Computed values

Within r2SCAN+rVV10, arsenopyrite-type RuSbS is found to have a shear modulus of 99 GPa and a Young's modulus E of 243 GPa.